Calculated properties

- Al2NP (space group C222), S substituting for P, under +0.8% of biaxial strain in the (110) plane (on the ordered crystal's own axes), 1 in 8: DFT (PBE) density of states within about 0.4 eV of the Fermi energy 0.061 states/eV per atom
- C15b Laves phase Ni₄MgCa: revTPSS density of states within about 0.4 eV of the Fermi energy 0.899 states/eV per atom
- zinc aluminum carbide (ZnAl₃C₃) (space group R3m), Zn-site Cd, 14.3% Cd: DFT (PBE) (remark: doubtful) density of states within about 0.4 eV of the Fermi energy 0.389 states/eV per atom
- ordered Ge₀.₈₇₅Si₀.₁₂₅ (space group R3), Si-site As, 1 in 4: GFN1-xTB (tight binding) density of states within about 0.4 eV of the Fermi energy 0.234 states/eV per atom
- Pd (space group Fm-3m): PBE+D2 (remark: doubtful: the average over energy may be far from the value at the Fermi level itself, and can even change the other way) density of states within about 0.4 eV of the Fermi energy 1.573 states/eV per atom
- cesium manganese phosphide (CsMn₂P₂) (space group I4/mmm), P-site As, 25% As: DFT (PBEsol) density of states within about 0.4 eV of the Fermi energy 0.657 states/eV per atom, spin polarization near the Fermi level -58.39 %, cell spin magnetic moment 7.119 μB, largest single-site spin moment (m_max) 1.829 μB
- sodium barium gallium phosphide (NaBaGa₃P₄) (space group P-43m): rSCAN (remark: doubtful) density of states within about 0.4 eV of the Fermi energy 0.106 states/eV per atom
- niobium molybdenum titanium silicide (NbMoTi₂Si₄) (space group Pmm2), Ti-site Mn (next to 4 Mo and 6 Si), 1 in 8: r²SCAN+rVV10 density of states within about 0.4 eV of the Fermi energy 0.479 states/eV per atom, spin polarization near the Fermi level 0.52 %, cell spin magnetic moment 2.416 μB, largest single-site spin moment (m_max) 2.802 μB
- intermetallic MgIrAl₂ (space group Fm-3m), Mg-site Ni, 1 in 8: DFT (LDA) density of states within about 0.4 eV of the Fermi energy 0.302 states/eV per atom
- tellurium (space group Pm-3m): DFT (PBE) density of states within about 0.4 eV of the Fermi energy 0.613 states/eV per atom, Voigt–Reuss–Hill shear modulus 11.69 GPa, Young's modulus E in the Hill approximation 32.56 GPa, elastic constant C11 92.37 GPa, elastic constant C12 29.42 GPa, elastic constant C44 5.13 GPa; vs experimental value: Te (P3121): Young's modulus 41 GPa; Te (trigonal, P3121): shear modulus 16 GPa
- TaN (space group P63/mmc): LAK density of states within about 0.4 eV of the Fermi energy 0.115 states/eV per atom
- scandium titanium nitride (ScTi₂N₃) (space group Immm): BLYP density of states within about 0.4 eV of the Fermi energy 0.365 states/eV per atom
- SnSi4Ge5 (space group Cm), neutral Ge vacancy (site 2 of 5), 30-atom cell: rev-vdW-DF2 density of states within about 0.4 eV of the Fermi energy 0.208 states/eV per atom
- hafnium tantalum carbide (Hf₇TaC₅) (space group Cm): DFT (PBEsol) density of states within about 0.4 eV of the Fermi energy 0.365 states/eV per atom, mixing energy relative to Hf₈C₅ and Ta₈C₅ in the R-3m structure -10.71 meV atom⁻¹
- titanium tantalum silicide (TiTaSi₄) (space group F222), Si-site Ga (14-fold site), 1 in 24: DFT (r2SCAN) density of states within about 0.4 eV of the Fermi energy 0.250 states/eV per atom
- Mg₆O₄SeS (space group P-3m1), S-site Br, 1 in 4: DFT (PBEsol) density of states within about 0.4 eV of the Fermi energy 0.050 states/eV per atom